First-principles data

LAK on r²SCAN geometries predicts that a Ga atom (bonded to 4 O at 1.80 to 1.89 Å) in a-InGaZnO (In:Ga:Zn = 1:1:2) (undefected host, quenched structure no. 3) (remark: such values missed their lab check; a learned potential made the glass) has a ⁷¹Ga quadrupole coupling constant (C_Q) of 16.4 MHz.
ωB97X-D3(BJ) predicts that gaseous OsF4⁻ (quartet, anion of: osmium tetrafluoride) has an E_ZPE of 0.213 eV, a lowest vibrational frequency in the harmonic approximation of 147 cm-1 and an ω_max (harmonic) of 634 cm-1.
DFT-r2SCAN predicts that an In atom (neighbours O at 2.10, 2.12, 2.16, 2.20 and 2.25 Å; nearest metal Ga at 2.95 Å; 2.52 Å from the defect) at an O vacancy (charge +1; the missing O was bonded to 2 In and 1 Ga; nearest metals Ga at 1.9 Å, In at 1.9 Å, In at 2.5 Å, Zn at 3.2 Å and In at 3.5 Å) in amorphous InGaZnO4 with a low mass density of 5.53 g cm⁻³ (remark: a learned potential made the glass; this form is never the stable one in HSE06) has a s-orbital spin population in the atom's PAW sphere of 0.001 electrons, a l = 1 projected spin population in the atom's PAW augmentation sphere of 0.000 electrons and a d component of the site-projected spin magnetisation (PAW sphere) of 0.001 electrons.
TASK on r²SCAN geometries predicts that InP (F-43m) with Ge on 3.12% of the In sites (6.1×10²⁰ cm⁻³) (periodic array of neutral dopants, at the undoped r2SCAN+rVV10 lattice, no spin-orbit coupling) (remark: not checked against measurements; its carriers are neither clearly free nor bound; the conduction band edge is ill-defined) has an energy change from undoped to doped crystal for the lowest majority-spin sublevel of the conduction band minimum of -0.480 eV, a percentage spectral weight in the lowest-lying majority-spin level of the split conduction band bottom of 42 %, a doping-induced shift of the second-lowest majority-spin CBM sublevel of 0.179 eV and a spectral weight of the second-lowest level into which the conduction band edge splits (majority spin) of 55 %.
HSE06-D3(BJ)//r²SCAN+rVV10 gives the reaction O-H* + SiMe3(NMe2) → O-SiMe3* + HNMe2 (first ligand exchange) on hydroxylated α-Al2O3 substrate, (0001) face, bridging OH site density 15.3 nm⁻² (A = 1.37 nm² per surface cell) (remark: not checked against measurements; includes a rearrangement after desorption; the by-product is still bonded) a product desorption energy of -1.81 eV.
ωB97M-V//r²SCAN+rVV10 gives MeOH adsorbed on chlorinated monoclinic HfO2(-111), with 2.3 terminal Cl and 6.9 bridging Cl per nm² (adsorbed without dissociation, 0.76/nm²) (remark: not checked against measurements) an adsorption energy (negative if bound) of -0.56 eV.
harmonic transition-state theory on RPBE//rev-vdW-DF2 gives the reaction Ru(cymene)(chd)* → Ru(cyclo[C(C(CH3)2)CHCHC(CH3)CHCH])(chd)* + H* on Ru(0001) precovered with 5.7 NH per nm² (1.59 nm² cell, chd: 1,3-cyclohexadiene, cymene: p-cymene) (remark: the barrier may be too high, as the path starts above the reactants' lowest state; any barrier to entering the layer is left out; may be too fast, as any rise to the separated fragments isn't counted) a log10 of the reactive sticking coefficient at 300 °C, neglecting site blocking by the layer of -29.5.
r²SCAN on r²SCAN+rVV10 geometries gives a surface Rh atom (bonded to H and 9 Rh; level with the adsorbate-free surface's top heavy atom; one of 2 alike) beside reacted BuSH (split into C4H9S (on Rh) and H (on Rh)) on clean Rh(111) (adsorbate coverage of 1.01 per nm²) (remark: other products may be lower) a Q_Bader of Rh (ground state) of -0.01 e and a q_Bader(Rh) with the core hole (hole charge included) of -0.13 e.
r²SCAN+rVV10 gives perovskite LaScO3 ((001) film at +2% biaxial strain, space group P21/m, pseudocubic axes a ≤ b) (remark: this method missed its lab check; r2SCAN+rVV10 missed a lab check of how strain shifts anatase's soft mode) a soft-mode frequency (E ∥ a) of 128 cm-1, a soft-mode frequency along the b axis of 151 cm-1, a c-axis soft-mode frequency of 151 cm-1, an a-axis soft-mode contribution normalized to the a-axis ionic dielectric constant of 0.57, a fraction of the b-axis ionic permittivity due to the soft mode of 0.43 and a Δε_soft/ε_ion along c of 0.16.
r²SCAN-D4//PBE0-D3(BJ) gives the gas-phase reaction Hf(CH2Ph)(NMe2)3 → Hf(NMe2)3 + CH2Ph (remark: not checked against measurements) a bond dissociation enthalpy at 298 K of 274.1 kJ/mol.
optB88-vdW//rev-vdW-DF2 gives the reaction Al(CH3CH(CH2)CH3)* → Al* + CH3CH(CH2)CH3* on Al/Sc-terminated Al3Sc(111) precovered with 13.8 Al per nm² (in-plane cell area 1.16 nm²) (remark: this method puts whole depositions too far uphill) an energy of reaction with all species adsorbed separately of 0.40 eV.
B2GP-PLYP-D3(BJ)//ωB97X-D3(BJ) gives the gas-phase ion-pair formation e⁻ + BuPO3H2 → CH2CH2P(O)(OH)2⁻ (rearranged) + C2H5⁺ + e⁻ (parent molecule: butylphosphonic acid) (remark: not checked against measurements) a reaction threshold energy from thermochemistry at 0 K of 8.31 eV.
r²SCAN + T-matrix and Boltzmann transport predicts that B_Si in Si (q = -1, n_def = 1 × 10²⁰ cm⁻³, no scattering by free carriers) (remark: this method missed its lab check on dopants that give free carriers) has a mean phonon scattering rate at 1 THz due solely to defect-induced IFC changes of 0.0047 ns⁻¹, a mean phonon scattering rate at 1.5 THz due solely to defect-induced IFC changes of 0.028 ns⁻¹, a mean phonon scattering rate at 2 THz due solely to defect-induced IFC changes of 0.11 ns⁻¹, a mean phonon scattering rate at 3 THz due solely to defect-induced IFC changes of 1.2 ns⁻¹, a mean phonon scattering rate at 4 THz due solely to defect-induced IFC changes of 12 ns⁻¹ and a mean phonon scattering rate at 6 THz due solely to defect-induced IFC changes of 40 ns⁻¹.
DFT-PBEsol gives the O interstitial at the coincidence-lattice interface between RuAl(110) and Ti(0001) (one impurity atom per 1.26 nm², near-coincidence match of 10:18 surface cells, in-plane rotation 5.3°, misfit accommodated by straining the titanium -2.2% and -4.2%) (remark: not checked against measurements; an idealized interface, with no sites tried inside the Ti; a lower, rearranged form isn't counted) an E_seg,min (bulk interstitial reference in RuAl, negative = bound) of -3.71 eV.
r²SCAN + spin-orbit coupling + Boltzmann transport with a constant relaxation time gives LiCaSn intermetallic (P-6m2, No. 187) (r²SCAN geometry) (remark: the same calculation in r2SCAN missed its lab check on Hall coefficients for a constant mean free path) an ordinary Hall coefficient R0 at 295 K in a weak field parallel to a (negative for electron-like carriers) of 16.1 ×10⁻¹⁰ m³/C, a low-field ordinary RH (295 K, H ∥ c) of 15.6 ×10⁻¹⁰ m³/C and a directionally averaged low-field Hall coefficient R0 at T = 295 K of 15.9 ×10⁻¹⁰ m³/C.
transition-state theory on rev-vdW-DF2//r²SCAN+rVV10 gives the etch step (*O)3SiCl + HF(g) → (*O)2SiClF + *OH (HF breaking the Si-O back bond) on amorphous SiO2 with a surface OH concentration of 4.1 × 10¹⁴ cm⁻² (at the Si atom initially coordinated to three O at 1.61, 1.63 and 1.64 Å and one Cl at 2.01 Å, breaking the 1.64 Å bond, 1.45 nm² supercell) (remark: r2SCAN+rVV10 missed its lab check on barriers; one patch of a glass that a learned potential made; one site of one small amorphous model; the surface is metastable, as it has a lower form) a log10 of the elementary-step rate per free surface site in s⁻¹ from the gas at p = 1 Torr and T = 250 °C of -3.7, a log10 of the elementary-step rate per free surface site in s⁻¹ from the gas at p = 1 Torr and T = 600 °C of -1.2, a log base 10 of the per-second reaction rate constant of the adsorbed species at 25 °C of -8.4, a log base 10 of the per-second reaction rate constant of the adsorbed species at 250 °C of 0.4 and a log base 10 of the per-second reaction rate constant of the adsorbed species at 600 °C of 5.1.
ωB97X-D3(BJ) gives the ligand redistribution SiHCl3(g) + AlH3(g) → SiH2Cl2(g) + AlH2Cl(g) a reacting Si-Cl bond length in reactant 1 of 2.03 Å, a Si-Cl Mayer BO (reacting bond, reactant 1) of 1.22, an atomic charge of Si in the first reactant from Hirshfeld population analysis of 0.35 e, an Al–H bond length (reacting bond, second reactant) of 1.59 Å, a Mayer bond order of the reacting Al-H bond in the second reactant of 0.95 and a Hirshfeld charge on Al in the second reactant of 0.49 e.
r²SCAN+rVV10 predicts that rutile TiO2 ((100) film strained 50% of the way to the lattice of WO2, space group Pnnm, the ideal rutile cell's axes) (remark: not checked against measurements; its symmetry isn't settled) has a unit-cell dimension a of 4.551 Å, a lattice parameter b of 4.736 Å, a c of 2.861 Å and a formula unit volume Vfu of 30.83 Å^3.
RPBE ΔSCF on r²SCAN+rVV10 geometries gives a C atom (bonded to H, 2 C and Ir; one of 7 alike) of intact adsorbed (1,3-cyclohexadiene)(methylcyclopentadienyl)iridium on O-covered Ir(111) (0.25 ML, fcc sites, 2×2) (adsorbate coverage of 0.98 per nm²) (remark: not checked against measurements) a core-level C 1s binding-energy shift (relative to C bonded to H, 2 C and Ir in gaseous Ir(MeCp)(chd), 1.42, 1.43 and 2.27 Å from its heavy neighbours, after adding the adsorbate-free surface's work function) of 0.22 eV.
HSE06 on r²SCAN+rVV10 geometries predicts that a free-standing (011) film of 3 cation layers cut from non-polar orthorhombic (Pbcn) ZrO2 (indexed on a 5.0 × 5.6 × 5.2 Å cell, bare) (remark: not checked against measurements; the Pbcn crystal isn't quite a minimum; the film left that phase as it relaxed, and what it became depends on the search; the k-mesh can miss a band edge) has an average ionization potential of the two surfaces of 8.36 eV, an electron affinity averaged over both surfaces of 3.08 eV and a calculated energy gap (counting any surface states) of 5.29 eV.
DFT-r2SCAN gives an O atom (bonded to 1 In and 3 Zn; 2.87 Å from the defect) at interstitial H (charge +1; as a hydroxyl; nearest metals Ga at 2.4 Å, Zn at 2.6 Å, Zn at 2.7 Å, Zn at 2.8 Å and Ga at 3.2 Å) in a-InGaZnO (In:Ga:Zn = 1:3:6) (remark: not checked against measurements; a learned potential made the glass; without the cell's charged background, about 0.2 eV higher per unit of positive charge; with the core hole its sign may differ) a ΔEB(O 1s, initial state) with respect to the pristine-film O average of 0.16 eV and an initial-state oxygen 1s core-electron binding energy minus that of the same atom without the defect of -0.03 eV.
CCSD(T)//ωB97X-D3(BJ) predicts that ion-pair production in the gas phase (e + MoF2Cl3 → MoF2Cl2⁺ + Cl⁻ + e) (remark: not checked against measurements; some of this molecule's thresholds have a large triples correction) has a reaction threshold energy from thermochemistry at 0 K of 7.82 eV.
r²SCAN on r²SCAN+rVV10 geometries predicts that the reaction Si-C + HF → Si-F + H-C of one molecule with one Si-C bond in bridged organosilica glass (SiCOH) with 25% CH2 and 75% O bridges (simulated as Si32C16O48H32) (site selected as typical, Si–C distance 1.86 Å, first shell of 2 O and 2 C for the attacked Si, 2 H and 2 Si for the leaving C, Si–C–neighbor angles 108°, 110°, 118°) (remark: not checked against measurements; the glass is a bond-switching model) has a reactant complex energy with respect to the isolated molecule and the empty glass of -0.42 eV.
DFT-r2SCAN gives H_i migration in iridium silicide IrSi (Pnma, No. 62) (remark: not checked against measurements) an activation energy for migration along [010] neglecting zero-point energy of 0.39 eV and a migration energy Em along [010] including zero-point energy of 0.40 eV.
RPBE ΔSCF on r²SCAN+rVV10 geometries gives a Cl atom (in Cl2Si; bonded to Si, and to Ru of the surface) of reacted SiCl4 (split into Cl2Si (on Ru) and 2 × Cl (on Al and Ru)) on pristine RuAl (110) facet (adsorbate coverage of 1.00 per nm²) (remark: not checked against measurements; other products may be lower) a chemical shift of the chlorine 2p3/2 binding energy relative to chlorine bonded to silicon in SiCl4 vapour, corrected by adding the work function of the adsorbate-free surface of -2.75 eV.
HSE06 on r²SCAN geometries gives an O atom (bonded to 3 In and 1 Zn; to 2 In and 1 Zn without the defect; 2.76 Å from the defect) at an O vacancy (charge 0; the missing O was bonded to 2 In and 2 Zn; nearest metals In at 1.3 Å, In at 1.8 Å, Zn at 2.3 Å, Zn at 2.7 Å and Ga at 3.5 Å) in a-InGaZnO (In:Ga:Zn = 2:1:1) (remark: such values missed their lab check; a learned potential made the glass; includes a lasting rearrangement of the glass) a NQCC C_Q for ¹⁷O of -1.68 MHz.
r²SCAN+rVV10 predicts that m-phase Hf0.5Zr0.5O2 (P21/c) containing gallium at 9.38% and vanadium at 9.38% of all cations (fully relaxed, single Hf13Zr13Ga3V3O64 SQS) (remark: not checked against measurements) has a pseudocubic lattice parameter, shortest axis of 5.080 Å, a length of the middle pseudocubic axis of 5.082 Å and a longest pseudocubic lattice constant of 5.344 Å.
transition-state theory on r²SCAN+rVV10 predicts that the reaction Hf(NMe2)4 → Hf(NMe2)3* + NMe2* (Hf(NMe2)4 = tetrakis(dimethylamido)hafnium) at a full inhibitor layer of acetylacetone (enol) (bound by Hacac → C5H7O2* + ½ H2; 3.3 per nm²) on bare Mo(110) (1.54 nm² cell, gas at 10 Pa) (remark: not checked against measurements; from a constrained structure, not a true saddle; the final products' energy is unknown; the inhibitors move aside, over an unknown barrier; with estimated vibrations) has a log10 of the net rate per site in s⁻¹ at 150 °C, ignoring competing reactions of -53.8, a log10 of the net rate per site in s⁻¹ at 250 °C, ignoring competing reactions of -44.7 and a log10 of the net rate per site in s⁻¹ at 350 °C, ignoring competing reactions of -38.5.
PBE0-D3(BJ)/SMD//B3LYP-D4 with 12 explicit outer waters gives the binding of C2H6O7P2²⁻ to [Cr(H2O)6]³⁺ in water to give [Cr(C2H6O7P2)(H2O)4]⁺ and 2 H2O (ligand, in any protonation state: 1-hydroxyethane-1,1-diphosphonate) (remark: the same calculation in ωB97M-V/SMD missed its lab check; the method's mean absolute error on like measurements is 2.2 log units) a log K for binding at 25 °C of 11.2.
rev-vdW-DF2 predicts that out-diffusion of chlorine at the Al-terminated (001) surface of θ-CuAl2 (Cl areal density 1.4 nm⁻², from the energetically preferred site 2.15–4.3 Å below the surface to that in the top 2.15 Å) (remark: not checked against measurements; metastable, as a structure with a displaced host atom lies lower) has a zero-point-exclusive overall barrier height of 0.64 eV, a zero-point energy correction to the barrier of -0.01 eV and a ν0(300 °C) of 4.4e+12 s⁻¹.
DFT-r2SCAN predicts that a free-standing 1.84 nm thick (111) film of CoSi2 (Fm-3m) (18 atomic layers, both faces Si-terminated and cut 0.77 Å above the next Co layer, with 8.2 O atoms/nm² adsorbed in an ordered layer on the top face, 300 K, current along [1-21]) (remark: not checked against measurements) has a G_ball/W of 17.9 G₀/nm, a ballistic Landauer conductance per cross-sectional area G/A of 0.755 ×10¹⁵ S/m², a ballistic G/A as a fraction of the bulk value of 0.930, an electrical conductivity normalized to the bulk value for the same constant relaxation time of 0.709 and a ballistic conductance ratio G/G_clean (same crystallographic direction) of 0.928.
rev-vdW-DF2 predicts that CH3CH2NHCH3 on Ni(111) (remark: this method missed its lab check) has an adsorption energy E_ads (negative = bound) of -1.21 eV and a ΔE_form with CH4, NH3 and H2 gases as the energy reference of 1.23 eV.